## ordered Zn$_{0.25}$Hg$_{0.75}$Te in #160, on the lattice of CdHg3Te4
MS-PBEl results
calculated bandgap energy: 0.0 eV